Computed values

compound	space group	theory	result
CaBa4Ge2	C2/c, No. 15	PBEsol	calculated density 4.59 g/cm^3; decomposition energy (negative if stable) 46 meV atom⁻¹; density of states at the Fermi energy 0.17 per eV per atom
La4Si2PO8Cl	P21/m	r2SCAN	calculated density 5.16 g/cm^3; decomposition energy (negative if stable) 35 meV atom⁻¹; crystal binding energy relative to isolated atoms 6.54 eV/atom
K4S6H2	P1, No. 1	r2SCAN+rVV10	calculated density 1.84 g/cm^3; crystal binding energy relative to isolated atoms 3.07 eV/atom
Ca2La12PtTe13	R-3	r2SCAN+rVV10	calculated density 6.43 g/cm^3; decomposition energy (negative if stable) 7 meV atom⁻¹; crystal binding energy relative to isolated atoms 5.16 eV/atom; density of states at the Fermi energy 0.56 per eV per atom
PtCa2Si3	Fmmm, No. 69	r2SCAN	calculated density 4.79 g/cm^3; decomposition energy (negative if stable) 7 meV atom⁻¹; crystal binding energy relative to isolated atoms 4.82 eV/atom; density of states at the Fermi energy 0.33 per eV per atom
SnNi2Hf2Ge	P-4m2, No. 115	r2SCAN+rVV10	calculated density 10.58 g/cm^3; decomposition energy (negative if stable) 28 meV atom⁻¹; crystal binding energy relative to isolated atoms 5.85 eV/atom
PbSbF7	P21	r2SCAN	calculated density 5.54 g/cm^3; decomposition energy (negative if stable) 24 meV atom⁻¹; crystal binding energy relative to isolated atoms 3.83 eV/atom
Mo4UAl3O20	P1, No. 1	r2SCAN+U	calculated density 4.07 g/cm^3; decomposition energy (negative if stable) 109 meV atom⁻¹
TiNaSiSb	P4/nmm, No. 129	r2SCAN+rVV10	calculated density 4.22 g/cm^3; crystal binding energy relative to isolated atoms 3.84 eV/atom; density of states at the Fermi energy 0.406 per eV per atom
In31Rb	I4/mmm, No. 139	r2SCAN	calculated density 6.96 g/cm^3; decomposition energy (negative if stable) 46 meV atom⁻¹; density of states at the Fermi energy 0.41 per eV per atom
chalcopyrite AlGaAs2	-	r2SCAN+rVV10	calculated density 4.52 g/cm^3; decomposition energy (negative if stable) 4 meV atom⁻¹; crystal binding energy relative to isolated atoms 3.74 eV/atom
Sc3GaAs4	P-43m	r2SCAN	calculated density 3.87 g/cm^3; decomposition energy (negative if stable) 451 meV atom⁻¹; crystal binding energy relative to isolated atoms 4.16 eV/atom
Bi6As10O23	P1, No. 1	r2SCAN	calculated density 6.21 g/cm^3; decomposition energy (negative if stable) 30 meV atom⁻¹; crystal binding energy relative to isolated atoms 4.04 eV/atom
dihafnium nitride (Hf2N)	R-3m, No. 166	r2SCAN	calculated density 13.26 g/cm^3; decomposition energy (negative if stable) 99 meV atom⁻¹; crystal binding energy relative to isolated atoms 7.10 eV/atom; density of states at the Fermi energy 0.44 per eV per atom
Gd2Hf2O7	Fd-3m	BEEF-vdW	calculated density 8.62 g/cm^3
Pt12Ge5	I4/m, No. 87	r2SCAN	calculated density 16.94 g/cm^3; decomposition energy (negative if stable) 58 meV atom⁻¹; crystal binding energy relative to isolated atoms 5.47 eV/atom; density of states at the Fermi energy 0.35 per eV per atom
Hf3H2S2	I41/acd	r2SCAN	calculated density 10.55 g/cm^3; decomposition energy (negative if stable) 231 meV atom⁻¹; crystal binding energy relative to isolated atoms 5.20 eV/atom; density of states at the Fermi energy 0.49 per eV per atom
IrRaO3	Pnma, No. 62	r2SCAN	calculated density 9.99 g/cm^3; decomposition energy (negative if stable) -23 meV atom⁻¹; crystal binding energy relative to isolated atoms 5.20 eV/atom; density of states at the Fermi energy 0.54 per eV per atom
MgCsTeF	P-42m, No. 111	r2SCAN+rVV10	calculated density 3.85 g/cm^3; decomposition energy (negative if stable) 228 meV atom⁻¹; crystal binding energy relative to isolated atoms 3.53 eV/atom
GaPdF7	P-1, No. 2	r2SCAN+rVV10	calculated density 4.91 g/cm^3; decomposition energy (negative if stable) 66 meV atom⁻¹; crystal binding energy relative to isolated atoms 3.53 eV/atom
PtPd21Ge8Te6	Cm, No. 8	r2SCAN	calculated density 9.89 g/cm^3; decomposition energy (negative if stable) 44 meV atom⁻¹; crystal binding energy relative to isolated atoms 4.22 eV/atom; density of states at the Fermi energy 0.30 per eV per atom
Pt2B	P63/mmc, No. 194	r2SCAN	calculated density 17.36 g/cm^3; decomposition energy (negative if stable) 91 meV atom⁻¹; crystal binding energy relative to isolated atoms 6.04 eV/atom; density of states at the Fermi energy 0.60 per eV per atom
Sn2Pb2Zr9C6	C2/m, No. 12	r2SCAN	calculated density 7.87 g/cm^3; decomposition energy (negative if stable) 39 meV atom⁻¹; crystal binding energy relative to isolated atoms 6.58 eV/atom; density of states at the Fermi energy 0.27 per eV per atom
RbY3S4	R-3m	r2SCAN+rVV10	calculated density 4.20 g/cm^3; crystal binding energy relative to isolated atoms 5.51 eV/atom; density of states at the Fermi energy 0.322 per eV per atom
CdLa3NaO6	R-3c, No. 167	r2SCAN	calculated density 6.55 g/cm^3; decomposition energy (negative if stable) 41 meV atom⁻¹; crystal binding energy relative to isolated atoms 5.73 eV/atom
Ti2TcFe	R-3m	r2SCAN	calculated density 7.36 g/cm^3; decomposition energy (negative if stable) 11 meV atom⁻¹; crystal binding energy relative to isolated atoms 5.44 eV/atom; density of states at the Fermi energy 0.60 per eV per atom
GaTc2V	Fm-3m, No. 225	r2SCAN+rVV10	calculated density 9.60 g/cm^3; crystal binding energy relative to isolated atoms 5.63 eV/atom; density of states at the Fermi energy 0.852 per eV per atom
IrRu3Y2	R-3m, No. 166	r2SCAN	calculated density 10.53 g/cm^3; decomposition energy (negative if stable) 22 meV atom⁻¹; crystal binding energy relative to isolated atoms 6.17 eV/atom; density of states at the Fermi energy 0.77 per eV per atom
Co2HfGe	Cmcm	r2SCAN	calculated density 10.83 g/cm^3; decomposition energy (negative if stable) 47 meV atom⁻¹; crystal binding energy relative to isolated atoms 5.36 eV/atom
Sc2BO	Cmcm, No. 63	r2SCAN	calculated density 4.00 g/cm^3; decomposition energy (negative if stable) 72 meV atom⁻¹; crystal binding energy relative to isolated atoms 6.15 eV/atom; density of states at the Fermi energy 0.30 per eV per atom
CoTeO3	R-3	r2SCAN+U+rVV10	calculated density 5.34 g/cm^3; decomposition energy (negative if stable) 31 meV atom⁻¹
Sr3BaTe2Se2	P4/nmm, No. 129	r2SCAN+rVV10	calculated density 4.80 g/cm^3; crystal binding energy relative to isolated atoms 4.51 eV/atom